- vertical gallium(II) sulfide/tungsten sulfoselenide heterostructure of monolayers: r2SCAN+rVV10 with HSE06 band edges electron barrier from the lower sheet into the upper 0.477 eV